Simulation summary

[r2SCAN ΔSCF on r2SCAN+rVV10 geometries] adsorbate-free In2O3(111) in the bixbyite structure, Cl atom (in BCl2; bonded to B; one of 2 alike) of reacted BCl3 (split into BCl2 (on O) and Cl (on In)), coverage 0.56 × 10¹⁴ cm⁻² (remark: its lab check passed, but had no case like this; other products may be lower): BE(Cl 2p3/2) relative to E_vac of the surface prior to adsorption (single-line experimental calibration) = 204.95 eV
[r2SCAN ΔSCF on r2SCAN+rVV10 geometries] bare Rh(111) surface, Cl atom (bonded to P; one of 2 alike) of intact adsorbed PCl3, coverage 1.01 × 10¹⁴ cm⁻² (remark: its lab check passed, but had no case like this; at best metastable, as a reacted form is lower): Cl 2p3/2 binding energy (referenced to the Fermi level, calibrated to one measured line) = 199.21 eV
[r2SCAN ΔSCF on r2SCAN+rVV10 geometries] bare m-ZrO2(-111) surface, Cl atom (bonded to Cl, and to Zr of the surface) of intact adsorbed Cl2, coverage 0.75 × 10¹⁴ cm⁻² (remark: its lab check passed, but had no case like this; at best metastable, as a reacted form is lower; less sure, as electrons probably drifted into a level that the hole pulls down): BE(Cl 2p3/2) relative to E_vac of the surface prior to adsorption (single-line experimental calibration) = 206.09 eV
[PBEsol ΔSCF on r2SCAN+rVV10 geometries] pristine C54 TiSi2(001), Cl atom (in CH3Cl2Si; bonded to Si, and to Ti of the surface; one of 2 alike) of reacted SiMeCl3 (split into CH3Cl2Si (on Si and Ti) and Cl (on Ti)), coverage 0.64 × 10¹⁴ cm⁻² (remark: its lab check passed, but had no case like this; the thin slab distorts; the surface is metastable, as it has a lower form; other products may be lower): Cl 2p3/2 binding energy (referenced to the Fermi level, calibrated to one measured line) = 200.12 eV
[PBEsol ΔSCF on r2SCAN+rVV10 geometries] OH-terminated m-HfO2(001) (7.6 bridging OH nm⁻²), Cl atom (bonded to Hf, and to Hf of the surface) of intact adsorbed HfCl4, coverage 0.95 × 10¹⁴ cm⁻² (remark: its lab check passed, but had no case like this; partly dissociated, with a bond stretched by over 18%): BE(Cl 2p3/2) relative to E_vac of the surface prior to adsorption (single-line experimental calibration) = 203.35 eV
[PBEsol ΔSCF on r2SCAN+rVV10 geometries] bare W(110) surface, Cl atom (bonded to 3 W of the surface; one of 3 alike) of the adsorbed product of the step TiCl2* → TiCl* + Cl* (earlier: TiCl4 dissociates at its bond to Cl, then the fragment gives Cl to the face), coverage 0.88 × 10¹⁴ cm⁻² (remark: its lab check passed, but had no case like this; the product may have lower forms): Cl 2p3/2 binding energy (referenced to the Fermi level, calibrated to one measured line) = 199.65 eV
[r2SCAN ΔSCF on r2SCAN+rVV10 geometries] clean a-Al2O3 slab, Cl atom (bonded to Si) of intact adsorbed SiH2Cl2, coverage 0.90 × 10¹⁴ cm⁻² (remark: its lab check passed, but had no case like this; one small patch, and a learned potential made the glass; at best metastable, as a reacted form is lower): BE(Cl 2p3/2) relative to E_vac of the surface prior to adsorption (single-line experimental calibration) = 206.44 eV
[r2SCAN ΔSCF on r2SCAN+rVV10 geometries] bare Ge(100) in the p(2×2) buckled-dimer reconstruction, Cl atom (bonded to B; one of 2 alike) of intact adsorbed BCl3, coverage 0.78 × 10¹⁴ cm⁻² (remark: its lab check passed, but had no case like this; partly dissociated, with a bond stretched by over 18%; at best metastable, as a reacted form is lower): BE(Cl 2p3/2) relative to E_vac of the surface prior to adsorption (single-line experimental calibration) = 203.89 eV
[r2SCAN ΔSCF on r2SCAN+rVV10 geometries] bare Co(0001) surface, Cl atom (bonded to 3 Co of the surface; one of 2 alike) of reacted SOCl2 (split into S (on Co), O (on Co) and 2 × Cl (on Co)), coverage 1.19 × 10¹⁴ cm⁻² (remark: other products may be lower): Cl 2p3/2 binding energy (referenced to the Fermi level, calibrated to one measured line) = 198.60 eV
[PBEsol ΔSCF on r2SCAN+rVV10 geometries] hydroxylated β-Ga2O3(010) surface with 5.8 terminal and 5.8 bridging OH groups per nm², Cl atom (in Cl5Si2; bonded to Si; one of 4 alike) of the adsorbed product of the step O-H* + Si2Cl6 → O-Si(SiCl3)Cl2* + HCl (SiCl3 = trichlorosilyl), coverage 0.73 × 10¹⁴ cm⁻² (remark: its lab check passed, but had no case like this; the product may have lower forms): BE(Cl 2p3/2) relative to E_vac of the surface prior to adsorption (single-line experimental calibration) = 204.92 eV
[PBEsol ΔSCF on r2SCAN+rVV10 geometries] Ir(111)-(2×2) with 0.25 ML of O in fcc sites, Cl atom (bonded to Ge, and to Ir of the surface) of intact adsorbed GeCl4, coverage 0.98 × 10¹⁴ cm⁻² (remark: its lab check passed, but had no case like this; at best metastable, as a reacted form is lower): Cl 2p3/2 binding energy (referenced to the Fermi level, calibrated to one measured line) = 198.34 eV
[r2SCAN ΔSCF on r2SCAN+rVV10 geometries] Si-terminated bare CoSi2(111) surface (outermost trilayer Si-Co-Si), Cl atom (in Cl2Sn; bonded to Sn, and to Si of the surface; one of 2 alike) of reacted SnCl4 (split into Cl2Sn (on Co and Si) and 2 × Cl (on Co and Si)), coverage 0.91 × 10¹⁴ cm⁻² (remark: its lab check passed, but had no case like this; other products may be lower): Cl 2p3/2 binding energy (referenced to the Fermi level, calibrated to one measured line) = 198.62 eV